Calculated properties

hexagonal Sn₂Al₃RhY₃ [P6̄2m, no. 189] by MACE-MPA-0 (machine-learned potential) => VRH shear modulus G 49.62 GPa, E_VRH 123.2 GPa, second-order elastic constant C11 123.7 GPa, second-order elastic constant C12 49.81 GPa, second-order elastic constant C13 52.40 GPa, second-order elastic constant C33 166.8 GPa
cubic Mg₂Ca₆C [Fm3̄m, no. 225] by PET-OMAD-S (machine-learned potential) => VRH shear modulus G 13.84 GPa, E_VRH 34.72 GPa, second-order elastic constant C11 35.45 GPa, second-order elastic constant C12 17.65 GPa, second-order elastic constant C44 18.61 GPa, VRH Poisson's ratio 0.255
tetragonal CuTaSi₂ [P4/nmm, no. 129] by PET-OMat-S (machine-learned potential) => VRH shear modulus G 74.02 GPa, E_VRH 192.5 GPa, second-order elastic constant C11 230.6 GPa, second-order elastic constant C12 168.5 GPa, second-order elastic constant C13 112.4 GPa, second-order elastic constant C33 213.1 GPa
tetragonal SnCaTe₂ [P4/mmm, no. 123] by DFT (PBEsol) => VRH shear modulus G 24.87 GPa, E_VRH 62.96 GPa, second-order elastic constant C11 79.31 GPa, second-order elastic constant C12 44.12 GPa, second-order elastic constant C13 9.89 GPa
trigonal AlGa₂N₃ [P3̄m1, no. 164] by DFT (PBEsol) => VRH shear modulus G 169.6 GPa, E_VRH 412.7 GPa, second-order elastic constant C11 521.8 GPa, second-order elastic constant C12 126.2 GPa, second-order elastic constant C13 81.67 GPa
MgGeP2O8 [C2/m] by SevenNet-0 (machine-learned potential) => VRH shear modulus G 62.31 GPa, E_VRH 149.9 GPa, VRH Poisson's ratio 0.203, longitudinal wave speed cL in a polycrystal 6.790 km s⁻¹, vt (polycrystal) 4.146 km s⁻¹, θD from the mean sound velocity 613.8 K
MgY2Te4 [R-3m] by PET-MAD-S 1.6+D3(BJ) (machine-learned potential) => VRH shear modulus G 17.48 GPa, E_VRH 43.57 GPa, second-order elastic constant C11 69.60 GPa, second-order elastic constant C12 17.00 GPa, second-order elastic constant C13 13.56 GPa, second-order elastic constant C33 39.70 GPa
rhombohedral Os₃Ti₂P₂ [R3m, no. 160] by DFT (PBEsol) => VRH shear modulus G 70.25 GPa, E_VRH 192.4 GPa, second-order elastic constant C11 362.6 GPa, second-order elastic constant C12 198.6 GPa, second-order elastic constant C13 199.1 GPa, second-order elastic constant C33 297.6 GPa
tetragonal Zn₂NiRh [P4/mmm, no. 123] by PET-OMat-S (machine-learned potential) => VRH shear modulus G 66.77 GPa, E_VRH 175.8 GPa, second-order elastic constant C11 267.6 GPa, second-order elastic constant C12 69.13 GPa, second-order elastic constant C13 140.0 GPa, second-order elastic constant C33 199.9 GPa
Hf5BN4 [I4/m] by PET-OMAD-S (machine-learned potential) => VRH shear modulus G 154.0 GPa, E_VRH 379.9 GPa, second-order elastic constant C11 482.3 GPa, second-order elastic constant C12 130.2 GPa, second-order elastic constant C13 96.31 GPa, second-order elastic constant C33 529.9 GPa
tetragonal Ru₅NiNb₄Ti₂ [I4/mmm, no. 139] by PET-OMat-S (machine-learned potential) => VRH shear modulus G 58.96 GPa, E_VRH 161.7 GPa, highest zone-center phonon frequency of the computed cell 288.5 1/cm, VRH Poisson's ratio 0.371, longitudinal wave speed cL in a polycrystal 5.571 km s⁻¹, vt (polycrystal) 2.520 km s⁻¹
monoclinic LaSeS [Cm, no. 8] by PET-OMat-S (machine-learned potential) => VRH shear modulus G 21.09 GPa, E_VRH 54.31 GPa, highest zone-center phonon frequency of the computed cell 385.5 1/cm, energy relative to the composition-weighted average of LaSe₂ and LaS₂ in their Immm forms 16.03 meV per atom, VRH Poisson's ratio 0.288, longitudinal wave speed cL in a polycrystal 3.803 km s⁻¹
tetragonal Sn₄PbSeTe₄ [I4/mmm, no. 139] by DFT (PBEsol) => VRH shear modulus G 28.53 GPa, E_VRH 71.39 GPa, second-order elastic constant C11 83.98 GPa, second-order elastic constant C12 54.40 GPa, second-order elastic constant C13 4.45 GPa, second-order elastic constant C33 135.9 GPa
Ta3NbAs4Se4 [Pm] by MACE-MPA-0 (machine-learned potential) (remark: doubtful: it relaxed to a cell whose proportions differ from the given one's by over 8%) => VRH shear modulus G 37.41 GPa, E_VRH 101.0 GPa, VRH Poisson's ratio 0.350, longitudinal wave speed cL in a polycrystal 4.246 km s⁻¹, vt (polycrystal) 2.038 km s⁻¹, θD from the mean sound velocity 254.7 K
HfNi4Cu [F-43m] by MACE-MPA-0 (machine-learned potential) => VRH shear modulus G 79.50 GPa, E_VRH 209.2 GPa, second-order elastic constant C11 273.9 GPa, second-order elastic constant C12 147.4 GPa, second-order elastic constant C44 92.62 GPa, VRH Poisson's ratio 0.316
tetragonal Ir₂RhTa [P4/mmm, no. 123] by PET-OMAD-S (machine-learned potential) => VRH shear modulus G 186.4 GPa, E_VRH 462.5 GPa, second-order elastic constant C11 487.1 GPa, second-order elastic constant C12 200.3 GPa, second-order elastic constant C13 205.3 GPa, second-order elastic constant C33 479.8 GPa
rhombohedral Al₃In₂Sb₄As [R3m, no. 160] by PET-OMAD-S (machine-learned potential) => VRH shear modulus G 25.07 GPa, E_VRH 64.21 GPa, second-order elastic constant C11 87.64 GPa, second-order elastic constant C12 30.88 GPa, second-order elastic constant C13 27.36 GPa, second-order elastic constant C33 92.24 GPa
triclinic Al₂Cd₃ZnSrBaSi₂ [P1, no. 1] by PET-OMAD-S (machine-learned potential) => VRH shear modulus G 38.33 GPa, E_VRH 93.51 GPa, highest zone-center phonon frequency of the computed cell 365.5 1/cm, energy relative to the composition-weighted average of Sr₂ZnCd₃Al₂Si₂ and Ba₂ZnCd₃Al₂Si₂ in their C2 forms 2.758 meV per atom, VRH Poisson's ratio 0.220, longitudinal wave speed cL in a polycrystal 4.408 km s⁻¹
CaMgSF2 [P4mm] by DFT (PBEsol) => VRH shear modulus G 30.81 GPa, E_VRH 81.10 GPa, second-order elastic constant C11 144.0 GPa, second-order elastic constant C12 40.52 GPa, second-order elastic constant C13 54.61 GPa
monoclinic ordered Ba₀.₃₇₅Sr₀.₆₂₅Sn₂ [Pm, no. 6] by PET-OMAD-S (machine-learned potential) => VRH shear modulus G 12.91 GPa, E_VRH 33.17 GPa, highest zone-center phonon frequency of the computed cell 171.3 1/cm, energy relative to the composition-weighted average of BaSn₂ and SrSn₂ in their Pnma forms 14.99 meV per atom, VRH Poisson's ratio 0.285, longitudinal wave speed cL in a polycrystal 2.687 km s⁻¹
trigonal V₂TiSrO₈ [P3̄m1, no. 164] by DFT (PBEsol) => VRH shear modulus G 31.67 GPa, E_VRH 84.01 GPa, second-order elastic constant C11 152.8 GPa, second-order elastic constant C12 80.19 GPa, second-order elastic constant C13 42.68 GPa
Si3GeSn2 [P3m1] by MACE-MPA-0 (machine-learned potential) => VRH shear modulus G 26.45 GPa, E_VRH 70.16 GPa, second-order elastic constant C11 104.7 GPa, second-order elastic constant C12 48.99 GPa, second-order elastic constant C13 46.20 GPa, second-order elastic constant C33 114.7 GPa
rhombohedral InCs₃Cl₆ [R3̄, no. 148] by Hartree-Fock => VRH shear modulus G 2.95 GPa, E_VRH 8.16 GPa, second-order elastic constant C11 19.21 GPa, second-order elastic constant C12 10.08 GPa, second-order elastic constant C13 7.30 GPa, second-order elastic constant C33 17.14 GPa
rhombohedral RuNa₂Cl₆ [R3̄, no. 148] by rVV10 => VRH shear modulus G 9.48 GPa, E_VRH 24.61 GPa, second-order elastic constant C11 38.36 GPa, second-order elastic constant C12 16.57 GPa, second-order elastic constant C13 12.30 GPa, second-order elastic constant C33 27.59 GPa
tetragonal PdPtRhTa [I4̄m2, no. 119] by SevenNet-0 (machine-learned potential) => VRH shear modulus G 49.95 GPa, E_VRH 139.9 GPa, second-order elastic constant C11 269.3 GPa, second-order elastic constant C12 230.9 GPa, second-order elastic constant C13 199.8 GPa, second-order elastic constant C33 309.7 GPa
tetragonal PtIr₂Ti₃ [P4/mmm, no. 123] by PET-OMAD-S (machine-learned potential) => VRH shear modulus G 76.78 GPa, E_VRH 205.9 GPa, second-order elastic constant C11 338.7 GPa, second-order elastic constant C12 131.6 GPa, second-order elastic constant C13 166.9 GPa, second-order elastic constant C33 330.8 GPa
tetragonal AgPdSc [I4mm, no. 107] by PET-OMat-S (machine-learned potential) => VRH shear modulus G 31.30 GPa, E_VRH 84.90 GPa, second-order elastic constant C11 117.4 GPa, second-order elastic constant C12 100.0 GPa, second-order elastic constant C13 76.86 GPa, second-order elastic constant C33 142.8 GPa
orthorhombic ordered AlP₀.₆Sb₀.₄ [Imm2, no. 44] by DFT (PBEsol) => VRH shear modulus G 37.74 GPa, E_VRH 96.04 GPa, VRH Poisson's ratio 0.273, Vickers hardness HV from an empirical formula 5.698 GPa, longitudinal wave speed cL in a polycrystal 6.025 km s⁻¹
delafossite InCuO₂ [R3̄m, no. 166] by PET-OMAD-S (machine-learned potential) => VRH shear modulus G 32.43 GPa, E_VRH 89.93 GPa, highest zone-center phonon frequency of the computed cell 651.1 1/cm, VRH Poisson's ratio 0.387, longitudinal wave speed cL in a polycrystal 5.237 km s⁻¹, vt (polycrystal) 2.252 km s⁻¹
monoclinic BiScKCsSe₄ [P2/m, no. 10] by PET-OMAD-S (machine-learned potential) => VRH shear modulus G 21.85 GPa, E_VRH 55.00 GPa, VRH Poisson's ratio 0.259, longitudinal wave speed cL in a polycrystal 3.561 km s⁻¹, vt (polycrystal) 2.032 km s⁻¹, θD from the mean sound velocity 218.6 K
MnNi2 [Fd-3m] by PET-OMat-S (machine-learned potential) (remark: not the ground state) => VRH shear modulus G 71.08 GPa, E_VRH 182.1 GPa, second-order elastic constant C11 207.1 GPa, second-order elastic constant C12 104.3 GPa, second-order elastic constant C44 88.36 GPa, VRH Poisson's ratio 0.281
orthorhombic Zn₃Se₂O [Cmc2₁, no. 36] by PET-MAD-S 1.6+D3(BJ) (machine-learned potential) => VRH shear modulus G 33.68 GPa, E_VRH 89.44 GPa, highest zone-center phonon frequency of the computed cell 462.3 1/cm, energy relative to the composition-weighted average of ZnO and ZnSe in their P63mc forms 66.89 meV per atom, VRH Poisson's ratio 0.328, longitudinal wave speed cL in a polycrystal 4.806 km s⁻¹